DFT results

At the hybrid DFT (HSE06) level, Ru2CoAl3 [P4/mmm] (remark: doubtful: it includes the strain energy of another functional's geometry) shows a formation energy per atom of -0.72 eV per atom.
According to MACE-MPA-0 (machine-learned potential), MnFe4Pt3Pd4 [Pmmm] (remark: not the ground state) has a formation energy per atom of -0.17 eV per atom.
According to DFT (PBEsol), hexagonal BaTiSe3 has a formation energy per atom of -1.53 eV per atom.
At the hybrid DFT (HSE06) level, In4BPSb4 [R3m] shows a formation energy per atom of 0.21 eV per atom.
At the MS1 level, KAg3CdC6N6 [P312] shows a formation energy per atom of 0.23 eV per atom.
At the vdW-DF level, HfNb3Pt8 [Immm] (remark: doubtful: it includes the strain energy of another functional's geometry) shows a formation energy per atom of -0.77 eV per atom.
According to DFT (PBEsol), Cr7Ge [Pm-3] has a formation energy per atom of -0.01 eV per atom.
According to RPA@PBEsol, Mn2CoZnC [P4/mmm] (remark: doubtful: it includes the strain energy of another functional's geometry) has a formation energy per atom of -0.01 eV per atom.